Computed values

low-density amorphous structure of InGaZnO4 at 4.75 grams per cubic centimetre, In atom (bonded to 5 O; 3.90 Å from the defect) at an O vacancy (charge +2; the missing O was bonded to 1 In and 2 Ga; nearest metals Ga at 1.9 Å, Ga at 2.0 Å, In at 2.4 Å, Ga at 3.3 Å and Ga at 3.5 Å) by r2SCAN meta-GGA (remark: not checked against measurements; a learned potential made the glass; without the cell's charged background, about 0.2 eV higher per unit of positive charge; with the core hole its sign may differ) → initial-state In 1s core-level binding energy shift relative to the In average in the defect-free film -0.18 eV, initial-state ΔBE(In 1s) vs. the same atom without the defect 0.19 eV